Simulation summary

According to r²SCAN, the (221) surface of B2 ScCu (Pm-3m) has an E_vac − EF of 3.27 eV.
According to r²SCAN, a Cu2HgGeTe3S(110) slab (Cm) has an E_surf of 0.34 J/m2.